DFT results

DFT-r2SCAN predicts that tetragonal GaInMoO₆ in #102 has a second-order elastic constant C11 of 257 GPa, a second-order elastic constant C12 of 180 GPa, a second-order elastic constant C13 of 140 GPa, a second-order elastic constant C33 of 403 GPa, a second-order elastic constant C44 of 70.1 GPa and a second-order elastic constant C66 of 172 GPa.
DFT-r2SCAN gives Y2PdAg3 in Pmm2 a second-order elastic constant C11 of 81.0 GPa, a second-order elastic constant C12 of 46.5 GPa, a second-order elastic constant C13 of 48.5 GPa, a second-order elastic constant C22 of 122 GPa, a second-order elastic constant C23 of 106 GPa and a second-order elastic constant C33 of 128 GPa.
DFT-r2SCAN gives rhombohedral CaGa₂O₆Sn in #148 a second-order elastic constant C11 of 298 GPa, a second-order elastic constant C12 of 110 GPa, a second-order elastic constant C13 of 50.1 GPa, a second-order elastic constant C33 of 151 GPa, a second-order elastic constant C44 of 38.2 GPa and a second-order elastic constant C14 of -0.6 GPa.
DFT-r2SCAN predicts that μ-Nb₇Ni₆ has a second-order elastic constant C11 of 348 GPa, a second-order elastic constant C12 of 138 GPa, a second-order elastic constant C13 of 139 GPa, a second-order elastic constant C33 of 341 GPa, a second-order elastic constant C44 of 78.7 GPa and a second-order elastic constant C14 of 3.9 GPa.
DFT-r2SCAN gives orthorhombic IrRu₂V in #40 a second-order elastic constant C44 of 155 GPa, a second-order elastic constant C55 of 143 GPa and a second-order elastic constant C66 of 136 GPa.
DFT-r2SCAN gives monoclinic RhSc₂Si₂ in #12 a second-order elastic constant C46 of -0.9 GPa.
DFT-r2SCAN predicts that trigonal CHf₃N₂ in #164 has a second-order elastic constant C11 of 511 GPa, a second-order elastic constant C12 of 136 GPa, a second-order elastic constant C13 of 155 GPa, a second-order elastic constant C33 of 482 GPa, a second-order elastic constant C44 of 201 GPa and a second-order elastic constant C14 of 24.7 GPa.
DFT-r2SCAN predicts that Sr3PdSn3 in C2/m has a second-order elastic constant C46 of 2.7 GPa.